First-principles data

1. Cu2InAlO4 (space group No. 12), uniaxial [010] strain of +1.6%: LDA a-axis lattice constant 11.38 angstrom, unit-cell edge length b 3.071 angstrom, lattice parameter c 5.356 angstrom, mass density 5.968 g/cm³, average nearest-neighbor distance ⟨dNN⟩ 1.866 angstrom, shortest O–neighbor distance in the first coordination shell 1.816 angstrom